Calculated properties

## breakdown of CCHCHCHC already adsorbed on Si-terminated Mo3Si(110) into CHCHCHC* and adsorbed C
optB88-vdW//rev-vdW-DF2 results
remark: the same calculation in rev-vdW-DF2 missed its lab check; the barrier may be too low, as DFT didn't follow the whole path
ETS − EIS, with the adsorbed reactant as initial state: 1.54 eV

## transition state of the gas-phase protolysis CoCp2 + N2H4 → Co(NH2NH)Cp + CpH, doublet path
ωB97X-D3(BJ) results
magnitude of ν_imag: 617 cm⁻¹
Σq_Hirshfeld (atoms of reactant 1): 0.05 e
sum of atomic spin populations over the first reactant: 1.03

## gaseous CFCl2Br, name: bromodichlorofluoromethane
ωB97X-D3(BJ) results
angle between the C–Cl and C–F bonds: 109 deg

## clean (001)-oriented monoclinic HfO2 surface, F atom (in F5W; bonded to W, and to Hf of the surface; F-W 2.12 Å, F-surface Hf 2.10 Å) of reacted WF6 (split into F5OW (with O from the slab, on Hf) and F (on Hf)), coverage 0.95 per nm²
r2SCAN on r2SCAN+rVV10 geometries results
remark: the surface is metastable, as it has a lower form; other products may be lower
Bader atomic charge q(F) in the electronic ground state: -0.74 e
Q_Bader of F (final state, incl. core-hole charge): -0.01 e
screening electrons gained by the adsorbate with the core hole (Bader count, which overstates charge transfer): 0.30